formula; symmetry; system; functional; remark; result
layered hexagonal (held flat) ZnO with Na on 4.17% of the cation sites and B on 4.17% of the cation sites; -; stress-free, one quasi-random Zn44Na2B2O48 cell; r2SCAN+rVV10; -; "average Bader charge of Zn 1.31 e; average Bader charge of Na 0.85 e; average Bader charge of B 2.41 e; average Bader charge of O -1.33 e"
bulk solid CoF2; P42/mnm; etch reaction CoF2(s) + Hhfac(g) → CoF(hfac)(g) + HF(g); HSE06-D3(BJ)//r2SCAN+rVV10; only r2SCAN+rVV10 has a lab check's verdict; overall ΔE per removed atom 2.29 eV
GaN(10-10), clean surface; -; "band of the rock of CH3 bonded to N (mixed with the antisymmetric N-C stretch of CH3 bonded to N; the 2nd highest in wavenumber of 3 such; 10 modes per cell) at the reacting site after the step Hf(NMe2)4 → Hf(NMe2)3* + NMe2*, cell covering 1.0 square nanometres"; r2SCAN+rVV10; the product may have lower forms; "lowest harmonic frequency in the band 1093 cm^-1; harmonic vibrational frequency of the band's highest mode 1176 cm^-1; harmonic wavenumber ν̃ probed by a surface-normal electric field 1171 cm^-1; IR frequency in the harmonic approximation, with the E-field along the surface 1137 cm^-1"
In-site-doped InGaZnO4 (R3m, La/(La + In) = 6.25 at.%, N_La = 7.7×10²⁰ cm⁻³); -; crystal with separate Ga and Zn layers, neutral dopants in a periodic supercell, undoped r2SCAN lattice parameters, without SOC; TASK on r2SCAN geometries; not checked against measurements; "zone-folding-corrected conduction-band group velocity relative to the undoped band's, at the Fermi level that one electron per dopant would give 1.01; fraction of spectral weight remaining in the unfolded conduction band at the one-electron-per-dopant filling level 96 %; projection of the conduction band onto La atoms at the Fermi energy for one electron per dopant atom 0.2 %; wavefunction weight of the undoped conduction band on the replaced atom, at the nominal Fermi level for one electron per impurity atom 1.7 %"
Ag/Al(110) (single adatom); -; -; transition-state theory on RPBE with r2SCAN+rVV10's prefactor; the same calculation in r2SCAN+rVV10 missed its lab check on barriers; "k_hop per path along the easiest direction (T = 25 °C) 300000 s⁻¹; k_hop per path along the easiest direction (T = 100 °C) 7.3e+06 s⁻¹; k_hop per path along the easiest direction (T = 250 °C) 2.8e+08 s⁻¹; k_hop per path along the easiest direction (T = 400 °C) 2.1e+09 s⁻¹"
ordered Ga0.75Al0.25P; P-43m, cubic; Co dopant on an Al site, chemically ordered alloy; DD-RSH-CAM; -; "nearest-neighbour Co–P distance, charge state 0 2.38 Å; cobalt displacement from the lattice site in the 0 charge state 0.01 Å; nearest-neighbour Co–P distance, charge state -1 2.38 Å; cobalt displacement from the lattice site in the -1 charge state 0.00 Å"
clean, distorted cubic TaN(100) surface; -; Cl atom (bonded to Ta of the surface) of the adsorbed product of the step MoO2Cl2 → MoO2Cl* + Cl*, adsorbed at an areal density of 0.65/nm²; r2SCAN ΔSCF on r2SCAN+rVV10 geometries; "its lab check passed, but had no case like this; the thin slab distorts; the surface is metastable, as it has a lower form; the program warned about the relaxation's electronic state; the slab is probably too thin, so it may be 0.4 eV off; the product may have lower forms"; Cl 2p3/2 core-level binding energy (CLBE, Fermi-level reference, aligned to one measured peak) 198.25 eV
bond scission of adsorbed N2H4 that gives NH2NH* and H* on rhodium (100); -; -; harmonic transition-state theory on rev-vdW-DF2; this method missed its lab check on barriers; "decadic logarithm of the forward rate coefficient in s⁻¹ at 200 °C 6.8; decadic logarithm of the forward rate coefficient in s⁻¹ at 300 °C 7.9; decadic logarithm of the forward rate coefficient in s⁻¹ at 400 °C 8.7; log10 k_b (s⁻¹ per site, unit coverages) at 300 °C 3.5; log10 of the reaction probability per gas-surface collision at 300 °C 0.0"
W(110) with 0.9×10¹⁴ F/cm² on its terrace; -; etch step *WF5 + *F → WF6(g) (the W is an adatom, and takes F from the terrace), simulation cell with a 1.13 nm² cross-section parallel to the surface; r2SCAN+rVV10; not checked against measurements; energy to desorb the gaseous product 2.09 eV
InGaZnO4 (amorphous); -; reaction In-O + NH3 → In-NH2 + H-O of one molecule with one In-O bond, at one 2.12 Å bond picked for a low transition state, with the attacked In bonded to 6 O, and the leaving O to 1 Zn and 2 In at angles of 116° and 138° to the bond, with the molecule beside it, before it reacts; r2SCAN+rVV10; "a learned potential made the glass; other bonds change too"; "In(attacked)–O(leaving) distance 2.20 Å; In–N_mol distance at the attacked In 2.98 Å; N–H distance (N from the molecule, H the transferred atom) 1.02 Å; distance of the transferred hydrogen atom from the leaving oxygen atom 2.39 Å"
uncovered (111) face of CoSi2 with a terminal silicon–cobalt–silicon trilayer; -; "surface Co atom (bonded to 7 Si, and to Ta of the adsorbate; 0.4 Å below the adsorbate-free surface's top heavy atom) beside intact adsorbed TaF5, adsorbed at an areal density of 0.91/nm²"; r2SCAN+rVV10; partly dissociated, with a bond stretched by over 18%; "shortest Co–Si bond length 2.26 Å; maximum bond distance r_max(Co–Si) 2.47 Å; Co–Ta bond length to the adsorbate 2.48 Å"
an O vacancy with added 2 H near the interface of Al2SiO5 on GaN(0001); -; 0.8 Å into the amorphous Al2SiO5 from interface 1, the Ga face, (0001), of GaN against Al2SiO5; HSE06; "one site in one model; a metastable level; the passivant doesn't stay bonded at the defect; its depth differs with its charge; this method missed its lab check"; "+4/+3 CTL relative to the GaN VBM 2.21 eV; +3/+2 CTL relative to the GaN VBM 0.44 eV"
gaseous Mn(C2H12B2N)2 (C2H12B2N has SMILES [BH3-][N+]([BH3-])(C)C); -; from the crystal with space group I-42d, 4 formula units per primitive cell; rev-vdW-DF2; -; "dipole moment 0.02 D; lowest vibrational frequency in the harmonic approximation 39 cm^-1; ⟨Mn–B⟩ 2.372 Å"
aluminum arsenide; -; H interstitial, M_tot = 0 μ_B at q = +1, M_tot = 1 μ_B at q = 0; HSE06; "one charge is never the lowest (negative U); one vibration describes it poorly; such barriers missed their lab check, and real ones can be far lower"; height of the crossing point above the initial-state minimum in the configuration coordinate diagram, hole capture at q = 0 0.00 eV
rhombohedral perovskite lanthanum aluminate; -; complex formed by a N dopant on an O site and a H interstitial, ground-state structure at each charge state q; DD-r2SCAN; "the pair may not be bound; not checked against measurements"; transition level (0/2-) above E_v 5.67 eV
bare wurtzite ZnO(10-10); -; ordered monolayer of the thiol C11H24S (R-SH → RS* + H*, R = undecyl, H* on a surface anion), areal density 2.98 nm⁻², 1-molecule supercell; rev-vdW-DF2; -; "tail gauche bond count 0 per cell; mean number of surface anchoring bonds 2 per molecule; mean molecule–substrate sulfur–zinc bond distance 2.42 Å"
amorphous oxide of In and Ga in the atomic ratio 2:1; -; "O atom (bonded to 1 In and 2 Ga; to 2 In and 2 Ga without the defect; 3.68 Å from the defect) at an O vacancy holding two H (charge +2; as one H on metal and a hydroxyl; the missing O was bonded to 1 In and 2 Ga; nearest metals Ga at 1.8 Å, Ga at 2.0 Å, In at 2.6 Å, In at 3.3 Å and In at 3.3 Å)"; r²SCAN; "not checked against measurements; a learned potential made the glass; includes a lasting rearrangement of the glass; without the cell's charged background, about 0.2 eV higher per unit of positive charge; with the core hole its sign may differ"; "initial-state O 1s core-level shift (CLS) from the mean O binding energy in the defect-free film -0.52 eV; initial-state O 1s core-level binding energy shift relative to the same atom in the defect-free structure -0.29 eV"
host Hf-O bond close to the interface of an amorphous HfO2 film on amorphous SiO2; -; 0.9 Å into the amorphous HfO2 from interface 2, total charge 0, reaction: Hf-O + H2 → Hf-H + H-O; r2SCAN+rVV10; "one path at one site in one model; the bonds that change differ from those named; not checked against measurements"; "E_IS − E(site⁰) − E(H2, gas) 0.34 eV; apparent activation energy relative to the separated neutral site and gas-phase H2 1.74 eV; energy of the final state with respect to the neutral site plus free H2 1.16 eV"
amorphous oxide of In and Ga in the atomic ratio 1:2; -; O atom (bonded to 1 In and 2 Ga at 1.83 to 2.17 Å), melt-quench model no. 6, without defects; LAK on r2SCAN geometries; "such values missed their lab check; a learned potential made the glass"; ¹⁷O quadrupolar coupling constant C_Q -5.39 MHz
gaseous Cu(P(CH2)(CH3)2)Cp; -; -; ωB97X-D3(BJ); -; dipole moment 5.28 D
reaction Hf(CH3)(Cp)* → Hf(Cp)* + CH3* on Si-terminated HfSi(210) (axes b < c < a); -; -; optB88-vdW//rev-vdW-DF2; the same calculation in rev-vdW-DF2 missed its lab check; reaction barrier measured from the adsorbed reactant 1.39 eV
H diffusion along the Σ13 (320)[001] symmetric tilt grain boundary in fcc Cu; -; -; RPBE; the same calculation in r2SCAN missed its lab check; segregation energy relative to the most stable site in bulk Cu (negative = favourable) -0.19 eV
an extra Zr atom in hydrogenated amorphous silicon carbonitride (SiCN:H) with 39% H; -; charge +1, mean over cells' lowest sites; r²SCAN; the glass is a bond-switching model; "q_Bader(Zr) 2.00 e; spin moment of the whole cell (N↑ − N↓) 1 μB"
(0001) surface of α-Al2O3, hydroxylated with 15.3 bridging OH per nm²; -; "reaction O-H* + O-Zn(OH)* → (O)2Zn* + H2O (condensation; following O-H* + ZnMe2 → O-ZnMe* + CH4 and then O-ZnMe* + H2O → O-Zn(OH)* + CH4; the grafted Zn is bonded to one O and two OH of the surface), calculated in a cell of 1.37 square nanometers"; transition-state theory on rev-vdW-DF2//r2SCAN+rVV10; "not checked against measurements; the products lie above the transition state"; "common logarithm of the barrier-crossing rate coefficient in s⁻¹ at 100 °C -0.3; common logarithm of the barrier-crossing rate coefficient in s⁻¹ at 200 °C 2.2; common logarithm of the barrier-crossing rate coefficient in s⁻¹ at 300 °C 3.8; common logarithm of the barrier-crossing rate coefficient in s⁻¹ at 400 °C 5.0"